Calculated properties

compound  space group  system  method  result
RbCdCl3  P63/mmc, hexagonal  (10-10) in-plane biaxial strain of +1.5%, no out-of-plane cell relaxation  PET-OMat-S (machine-learned potential)  elastic strain energy 1.396 meV per atom; mean in-plane stress (negative in compression) 0.461 GPa
TeSe2  C2, monoclinic  -3% [010] uniaxial strain, lateral dimensions fixed  r²SCAN+D3(BJ)  elastic strain energy 2.305 meV per atom; applied uniaxial stress (σ > 0 for tension) -0.919 GPa
SrZnOTe  P63mc, hexagonal  (10-10) in-plane biaxial strain of +1.5%, no out-of-plane cell relaxation  r2SCAN meta-GGA  elastic strain energy 3.640 meV per atom; mean in-plane stress (negative in compression) 1.597 GPa
MgCd3SSe3  R3m, rhombohedral  (0001) biaxial strain, ε = -1%  GGA-PBEsol  elastic strain energy 1.478 meV per atom; mean in-plane stress (negative in compression) -0.890 GPa